DFT results

Compound, Case, Theory, Remark, Result
an As vacancy near the interface of pseudomorphic In0.5Ga0.5P on GaAs(001), "2.1 Å into the GaAs from interface 1, at a site bonded to 4 Ga", r2SCAN meta-GGA, one site in one model; the defect moves or rebonds away from this site; not converged with the cell's size; the same calculation in HSE06 missed its lab check, "E(-1/-3) − EV, with EV of GaAs 0.71 eV"
Ga on As's site near the interface of HfO2 on GaAs(110), "1.1 Å into the GaAs from interface 1, the upper (110) face of GaAs against HfO2, at a site bonded to 3 Ga + 1 Hf", HISS, one site in one model; one charge is only metastable; the same calculation in HSE06 missed its lab check, "E(+2/+1) − EV, with EV of GaAs -0.16 eV; E(+1/0) − EV, with EV of GaAs -0.12 eV"
an O vacancy near the interface of Al2O3 on Ga-terminated GaAs(001), "0.1 Å into the amorphous Al2O3 from interface 2, the lower cation-terminated (001) face of GaAs against Al2O3, at a site bonded to 1 Al + 2 Ga", HSE06 hybrid DFT, one site in one model; one charge is only metastable; the glass itself may hold the carrier; this method missed its lab check, "E(0/-1) − EV, with EV of GaAs 1.54 eV; CTL (0/-1) depth below the GaAs CBM -0.29 eV; (0/-1) charge transition level above the VBM of amorphous Al2O3 4.30 eV; (0/-1) charge transition level below the CBM of amorphous Al2O3 1.13 eV; E(-1/-2) − EV, with EV of GaAs 1.61 eV; CTL (-1/-2) depth below the GaAs CBM -0.36 eV"